Calculated properties

BiHfBaNaO6 in F-43m, no. 216 (-2.25% [110] uniaxial strain, lateral dimensions fixed) was studied in PBE (remark: doubtful), where its mean electron mass equals 0.36 electron masses.